Computed values

TiS2 (space group No. 194), two-dimensional crystal, N = 2 layers | LDA | CBM depth below vacuum: 6.29 eV
Ga2AlP3(11-20) slab (space group No. 156), film thickness 5.8 Å | HSE06@PBE | CBM depth below vacuum: 4.78 eV
GaAl3O6 (space group R-3), (11-20) surface, 9.7 Å film | PBE | CBM depth below vacuum: 4.19 eV
wurtzite ZnO(10-10) slab (space group No. 186), film thickness 8.4 Å | LDA | CBM depth below vacuum: 5.19 eV; vs experiment: electron affinity 4.6 eV (single crystal, (10-10) face, sputtered and annealed, extrapolated to time zero after annealing, ARUPS)
ordered Sn0.5Ge0.5Sb2Te4, two-dimensional crystal | PBEsol | CBM depth below vacuum: 4.22 eV
ordered Cd0.5Hg0.5S0.5Te0.5(11-20) slab (space group No. 156), film thickness 4.4 Å | PW91 | CBM depth below vacuum: 3.58 eV
LiI (space group P63mc), (10-10) surface, 11.9 Å film | TPSS | CBM depth below vacuum: 1.94 eV; vs experiment: LiI (Fm-3m): electron affinity 1.4 eV
GeZrO4(100) slab (space group No. 65), film thickness 9.9 Å | PBE | CBM depth below vacuum: 6.97 eV
ordered In0.5Ga0.5P0.5Sb0.5(11-20) slab (space group No. 156), film thickness 4.3 Å | PBE+D3(BJ) | CBM depth below vacuum: 3.61 eV
Sn4S5Se3, sheet | PBE (remark: doubtful) | CBM depth below vacuum: 5.27 eV
ZrO2(100) slab (space group No. 137), film thickness 7.2 Å | HSE06@PBE | CBM depth below vacuum: 1.71 eV; vs experiment: ZrO2 (phase not stated): electron affinity 2.5 eV
NaMnF4 (space group P21/c), (001) surface, 11.2 Å film | PBE | CBM depth below vacuum: 4.96 eV